Calculated properties

## V3GaN (Pm-3m)
r2SCAN meta-GGA results
energy of formation: -0.70 eV/atom

## Cu6MgOF11 (P1)
r²SCAN+U results
energy of formation: -1.94 eV/atom

## ScCo3B (Pm-3m)
r2SCAN meta-GGA results
energy of formation: -0.27 eV/atom

## Mn3SbTe3 (P63/m)
r²SCAN+rVV10 results
energy of formation: -0.36 eV/atom

## Ru2VGa (P4/mmm)
r2SCAN meta-GGA results
energy of formation: -0.49 eV/atom

## Na2MgMnCl6 (R3)
r²SCAN+U results
energy of formation: -1.95 eV/atom

## C11H9FN2O5 (P-1)
r²SCAN+rVV10 results
energy of formation: -0.50 eV/atom

## NaCaPuCl6 (P-31c)
r²SCAN+U results
energy of formation: -2.44 eV/atom

## NaLuBeSe3 (Cmcm)
r2SCAN meta-GGA results
energy of formation: -1.52 eV/atom

## NiRh2 (Pmmm)
r2SCAN meta-GGA results
energy of formation: 0.04 eV/atom

## CaLa (Pmmn)
r2SCAN meta-GGA results
energy of formation: 0.03 eV/atom

## Ni2InGeO6 (P1)
r²SCAN+U results
energy of formation: -1.52 eV/atom

## TlCdPS4 (P21/m)
r²SCAN+rVV10 results
energy of formation: -0.51 eV/atom

## LaGdHf2O7 (Imma)
r2SCAN meta-GGA results
energy of formation: -3.82 eV/atom

## CsRbGeTeS2 (C2/m)
r²SCAN+rVV10 results
energy of formation: -1.00 eV/atom

## BaPdAg (P-6m2)
r2SCAN meta-GGA results
energy of formation: -0.41 eV/atom